We ran HSE06+D3 on BeGeF4 (P21/m) and found that its clamped-ion dielectric permittivity ε(∞) is 2.29, its lowest zone-center optical phonon frequency is 42 cm-1 and its top of the phonon spectrum at Γ with the LO–TO correction applied is 962 cm-1.
When fergusonite yttrium orthotantalate (C2/c) is calculated with HSE06, the clamped-ion dielectric permittivity ε(∞) is 4.07, the lowest zone-center optical phonon frequency is 117 cm-1 and the top of the phonon spectrum at Γ with the LO–TO correction applied is 846 cm-1.
When Ra7SrO8 (P4/mmm) is calculated with r2SCAN, the clamped-ion dielectric permittivity ε(∞) is 3.93.
When ZrSnF6 (R-3) is calculated with r²SCAN+U, the clamped-ion dielectric permittivity ε(∞) is 2.37, the lowest zone-center optical phonon frequency is 40 cm-1 and the top of the phonon spectrum at Γ with the LO–TO correction applied is 599 cm-1.